Simulation summary

Crystal, Space group, Case, Method, Remark, E_form [eV per atom]
orthorhombic Al₃NiTi₂, Cmmm, -, PBEsol, -, -0.46
MgTaRh2, Fm-3m, -, r2SCAN, -, -0.61
trigonal Hf₂MoSe₂Te₄, P3m1, -, OFR2, doubtful: it includes the strain energy of another functional's geometry, -0.61
Sn6Ge7Si3, Pm, -, PBEsol, -, 0.10
hexagonal KNaPRb, P6₃mc, -, HSE06, -, -0.27
triclinic ordered LaAl₀.₂₅Ga₀.₇₅O₃, P1̄, -, HSE06, -, -2.96
trigonal AsIn₄NP₂, P3m1, -, MS2, doubtful: it includes the strain energy of another functional's geometry, -0.01
trigonal S₃SeVW, P3m1, -, r2SCAN+D3(BJ), -, -0.96
CdZrN2, P3m1, -, RPA@r2SCAN, -, -0.82
stillwellite-type BO₅PSr, -, -, mBEEF, -, -3.00
rhombohedral Al₄In₃P₄Sb₃, R3m, -, PBEsol, -, -0.18
tetragonal Hf₄N₄Ta, I4/m, -, optB88-vdW, -, -1.80
monoclinic ordered Au₂HfSe₂.₅S₀.₅, Pm, -, PET-OMat-S (machine-learned potential), -, -0.59
hexagonal CuSc₆SeTe, P6̄2m, -, rMS-RPBEl, doubtful: it includes the strain energy of another functional's geometry, -0.67
monoclinic ordered Ba₀.₅Sr₀.₅PdRh₂In₄, P2/m, -, PET-OMat-S (machine-learned potential), -, -0.41
trigonal Al₃Ni₂Ru₄Ti₃, P3̄m1, "P3̄m1 chemical order, 67% hetero-pairs", HSE06, doubtful: it includes the strain energy of another functional's geometry, -0.93
rhombohedral CGaNb₂, R3̄m, -, PBEsol, -, -0.54
Ti2Nb4Ni9, Cm, -, HSE06, doubtful: it includes the strain energy of another functional's geometry, -0.12
hexagonal AuCu₂Sn₃, P6₃/mmc, -, WC, doubtful: it includes the strain energy of another functional's geometry, -0.14
orthorhombic AuNiZn₁₀, Imm2, -, HSE06, doubtful: it includes the strain energy of another functional's geometry, -0.12
rhombohedral FeGe₆Se₃Te₄, R3m, -, rev-vdW-DF2, -, -0.08
orthorhombic BaCuGa₂, Cmcm, -, PET-OMAD-S (machine-learned potential), -, -0.36
Zr2Fe8SiGe3, Amm2, spins ferromagnetic, HSE06, -, -0.28
monoclinic As₂Ta, C2/m, -, LDA, doubtful: it includes the strain energy of another functional's geometry, -0.50